r²SCAN ΔSCF on r²SCAN+rVV10 geometries predicts that a surface Cu atom (bonded to 9 Cu, and to O of the adsorbate; 0.1 Å above the adsorbate-free surface's top heavy atom) beside the adsorbed product of the step MoO2Cl* → MoO2* + Cl* (earlier: MoO2Cl2 dissociates at its bond to Cl) on clean Cu(111) (coverage 1.14 per nm²) (remark: its lab check passed, but had no case like this; the product may have lower forms) has a core-level Cu 2p3/2 binding energy (from the Fermi level, calibrated to one measured line) of 932.48 eV, a core-level Cu 2p3/2 binding-energy shift (relative to the substrate's own line) of -0.32 eV, an initial-state part of the Cu 2p3/2 shift (relative to the substrate's own line) of -0.29 eV and a final-state (screening) part of the Cu 2p3/2 shift (relative to the substrate's own line) of -0.03 eV.

DFT (PBEsol) predicts that adsorbed F* on the (110) facet of molybdenum (space group Im-3m, no. 229) (unreconstructed, with the step along [1-11], on the vicinal (5 4 -1) surface with terraces 11.5 Å wide, one F per 8.1 Å of step, with F at the step, bonded to 1 Mo of the step's edge) (remark: not checked against measurements; on a coarse k-mesh; may be a saddle) has an energy above its best site at the step of 0.45 eV.

detailed balance with unit sticking on RPBE//rev-vdW-DF2 gives atomic Cl adsorbed on Al-terminated γ-TiAl(110) (remark: the same calculation in rev-vdW-DF2 missed its lab check on binding energies) a log10 of the desorption rate constant in s⁻¹ (200 °C) of -20.0, a log10 of the desorption rate constant in s⁻¹ (300 °C) of -14.1 and a log10 of the desorption rate constant in s⁻¹ (400 °C) of -10.0.

LAK on r²SCAN geometries predicts that a Zn atom (bonded to 4 O; 3.52 Å from the defect) at an O vacancy holding one H (charge +1; as H on metal; the missing O was bonded to 2 In, 1 Ga and 1 Zn; nearest metals Ga at 2.0 Å, In at 2.0 Å, In at 2.5 Å, Zn at 2.8 Å and Zn at 3.5 Å) in low-density a-InGaZnO₄ (ρ = 4.75 g/cm³) (remark: such values missed their lab check; a learned potential made the glass) has a quadrupole coupling C_Q of ⁶⁷Zn of -18.8 MHz.

transition-state theory on r²SCAN+rVV10 (no better than guessing on published processes) predicts that the initial uptake of MoCl5 after the inhibitor pyridine (100 Pa; a layer with a one-molecule gap in each cell wherever it stays) on clean Mo(110) vs. AlN(0001) with 75% of the top-layer Al atoms capped by NH₂ and the other 25% by NH₃ (precursor at 10 Pa) (remark: this method missed its lab check on sticking probabilities; first steps on ideal surfaces, not a film's selectivity; this approach missed its lab check on selectivity; uptake on AlN may be too low; uptake on Mo(110) may be too high) has a log10 of the uptake rate on Mo(110) over that on AlN (250 °C) of 3.2, a log10 of the uptake rate on Mo(110) over that on AlN (400 °C) of 3.6 and a log10 of the uptake rate on Mo(110) over that on AlN (550 °C) of 3.7.

CCSD(T)//ωB97X-D3(BJ) predicts that the reaction MoOCl₃(g) + SiH₄(g) → MoO(SiH₃)Cl₂(g) + HCl(g) (remark: not checked against measurements; its basis overbinds saddles with such heavy atoms, so the barrier is probably too low) has an activation enthalpy at 298 K (from separated reactants, doublet path) of 104.3 kJ/mol.

PBEsol ΔSCF on r²SCAN+rVV10 geometries gives a surface O atom (bonded to 2 Hf, and to Ru of the adsorbate; 0.7 Å below the adsorbate-free surface's top heavy atom) beside the adsorbed product of the step O-H* + Ru(EtCp)2 → O-Ru(EtCp)* + EtCpH on hydroxylated m-HfO₂(-111) with terminal and bridging OH coverages of 2.3 and 2.3 nm⁻² (coverage 0.76 per nm²) (remark: its lab check passed, but had no case like this; the product may have lower forms) a core-level O 1s binding energy (from the vacuum level of the adsorbate-free surface, calibrated to one measured line) of 535.00 eV and a core-level O 1s binding-energy shift (relative to the substrate's own line) of -0.35 eV.

harmonic transition-state theory on RPBE//rev-vdW-DF2 predicts that SiI₂OCH(CH₃)₂* → SiIOCH(CH₃)₂* + I* on the Si-terminated C54-TiSi₂(111) surface has a log10 of the forward rate constant in s⁻¹ (200 °C) of 13.0, a log10 of the forward rate constant in s⁻¹ (300 °C) of 13.1, a log10 of the forward rate constant in s⁻¹ (400 °C) of 13.1 and a log10 of the backward rate constant in s⁻¹ (300 °C, per site at unit coverages) of 10.4.

PBEsol on r²SCAN geometries gives interstitial Cu in amorphous Ni₅₅W₄₅ (relaxed from the largest voids, mean over sites) (remark: not checked against measurements; a learned potential made the glass) a solution energy (against bulk Cu) of 0.34 eV and a solution energy at the easiest hop's saddle (against bulk Cu) of 2.16 eV.

r²SCAN on r²SCAN+rVV10 geometries predicts that an Al atom (bonded to 3 C, and to O of the surface) of intact adsorbed AlEt3 on Ru(0001) with a quarter monolayer of atomic oxygen adsorbed at hcp hollows in a (2×2) arrangement (coverage 0.99 per nm²) has a Bader charge of Al (ground state) of 2.30 e, a Bader charge of Al (with the core hole, counting its charge) of 2.40 e and an adsorbate's gain of Bader electrons with the core hole (which overstates the charge transfer) of 0.44.

RPBE-D3//r²SCAN+rVV10 gives PH₃ on amorphous SiO₂ bearing 2.1 nm⁻² –OSi(CH3)3 and 2.1 nm⁻² OH (coverage 0.69 per nm², intact) (remark: not checked against measurements; one small patch, and a learned potential made the glass; the surface is metastable, as it has a lower form) an adsorption energy (negative if bound) of -0.26 eV.

ωB97M-V//ωB97X-D3(BJ) predicts that gaseous SnMe2(OH) (name: hydroxodimethyltin) has a Sn 5p share of the orbital emptied by vertical ionization of 47 %, a Sn 5s share of the orbital emptied by vertical ionization of 18 %, a C 2p share of the orbital emptied by vertical ionization of 15 %, a O 2p share of the orbital emptied by vertical ionization of 10 %, a H 1s share of the orbital emptied by vertical ionization of 4 % and a share of the orbital emptied by vertical ionization that lies outside the free atoms' occupied shells of 4 %.

PBE0-D3(BJ)//ωB97X-D3(BJ) predicts that the gas-phase ion-pair formation e⁻ + Si(CH2Ph)Cl3 → Si(CH2Ph)Cl2⁺ (rearranged) + Cl⁻ + e⁻ (remark: not checked against measurements) has a thermochemical threshold energy at 0 K of 7.89 eV.

RPBE//rev-vdW-DF2 gives splitting of CCCHCCC* into CCHCC* + C2* on the mixed aluminum/iridium-terminated IrAl(110) surface an activation barrier from the adsorbed reactant of 1.60 eV.

PBEsol ΔSCF on r²SCAN+rVV10 geometries predicts that a Cl atom (bonded to 3 Ir of the surface) of reacted SiCl2 (split into ClSi (on Ir) and Cl (on Ir)) on clean Ir(111) (coverage 0.98 per nm²) (remark: its lab check passed, but had no case like this; other products may be lower) has a core-level Cl 2p3/2 binding energy (from the Fermi level, calibrated to one measured line) of 198.86 eV.

r²SCAN+rVV10 predicts that pyridine adsorbed on hydroxylated α-Al2O3(0001), with 15.3 bridging OH per nm² (coverage 0.73 per nm², intact) has a shortest hydrogen bond (O-H···N, from the surface's H to the acceptor) of 1.91 Å.

HSE06-D3(BJ)//r²SCAN+rVV10 gives the reaction Ge2H6(g) + H* → GeH3* + GeH4(g) (exchange with a surface group; the molecule's Ge atom gives one of its own H atoms to the leaving group, and takes the surface's) at a surface Ge atom on Ge(111) surface with H termination (1.25 nm² cell) (remark: not checked against measurements; the saddle covers only part of the step) an activation barrier (from the adsorbed state) of 1.55 eV, a transition-state energy (relative to the separated reactants) of 1.18 eV, a reverse barrier (from the adsorbed products) of 1.80 eV and an overall barrier (largest rise from any state to a later one, desorption included) of 1.55 eV.

transition-state theory on optB88-vdW//r²SCAN+rVV10 gives HfI4 adsorbed on a full inhibitor layer of trimethoxy(propyl)silane (bound by Si(nPr)(OMe)3 → SiC5H13O2* + CH2O* + ½ H2; 2.0 per nm²) on bare W(110) (1.48 nm² cell) (remark: not checked against measurements; with estimated vibrations) a Arrhenius activation energy of molecular desorption (250 °C) of 0.81 eV, a log10 of the rate constant of molecular desorption in s⁻¹ (150 °C) of 8.2, a log10 of the rate constant of molecular desorption in s⁻¹ (250 °C) of 10.0 and a log10 of the rate constant of molecular desorption in s⁻¹ (350 °C) of 11.3.

DD-r²SCAN predicts that a germanium-vacancy complex (Vac(C)–Ge(C)) in carbon (space group Fd-3m, no. 227) (net spin 2 μB at charge 0 and 1 μB at charge -1) has a mass-weighted displacement ΔQ between the charge states (0/-1) of 0.22 amu^½ Å and a largest displacement of an atom between the charge states (0/-1) of 0.02 Å.

rev-vdW-DF2 on r²SCAN+rVV10 geometries predicts that the reaction Si-O + H2 → Si-H + H-O of one molecule with one Si-O bond in phosphosilicate glass (PSG) with P:Si = 1:8 (Si₃₂P₄O₇₄ model) (at one 1.63 Å bond picked for a low transition state, with the attacked Si bonded to 4 O, and the leaving O to 2 Si at an angle of 132° to the bond) (remark: not checked against measurements; the glass is a bond-switching model) has an energy of the molecule beside the bond before it reacts (relative to the free gas and the empty glass) of -0.14 eV.

r²SCAN+rVV10 predicts that TiI4 adsorbed on Si(100)-(2×1), with one H on each dimer atom (1.18 nm² cell) has a shortest distance from the molecule's Ti to the surface's H of 3.22 Å.

HSE06 on r²SCAN geometries predicts that an In atom (bonded to 6 O; 3.53 Å from the defect) at an O vacancy holding two H (charge 0; as two H on metals; the missing O was bonded to 1 In and 3 Zn; nearest metals Zn at 1.9 Å, Zn at 2.1 Å, Zn at 2.3 Å, In at 2.6 Å and Zn at 3.1 Å) in amorphous indium gallium zinc oxide with an atomic ratio of In:Ga:Zn = 1:1:4 (remark: such values missed their lab check, which had only other elements; a learned potential made the glass) has a quadrupole coupling C_Q of ¹¹⁵In of 99 MHz.

r²SCAN+rVV10 predicts that the reaction Si-CH3 + HCl → Si-Cl + CH4 of one molecule with one Si-CH3 bond in organosilicate glass (SiCOH) with CH3/Si = 1/3 (Si₃₀C₁₀O₅₅H₃₀ model) (at one 1.84 Å bond picked for a low transition state, with the attacked Si bonded to 3 O and 1 C, and the leaving C to 3 H and 1 Si at angles of 110°, 111° and 112° to the bond) (remark: this method missed its lab check on reaction energies; the glass is a bond-switching model) has a reaction energy (from the free gas and the empty glass, with the by-product removed to the gas, negative if favourable) of -1.03 eV.

RPBE//rev-vdW-DF2 predicts that atomic fluorine adsorbed as a layer on Si-terminated NbSi₂(10-12) (1.53 nm² cell) (remark: not checked against measurements; the surface itself rearranges; may be far too high, as forms that rebuild the surface were set aside) has a mean formation energy per adsorbate (16.3 per nm², against F2(g)) of -3.52 eV, a mean formation energy per adsorbate (17.6 per nm², against F2(g)) of -3.51 eV and a mean formation energy per adsorbate (19.6 per nm², against F2(g)) of -3.41 eV.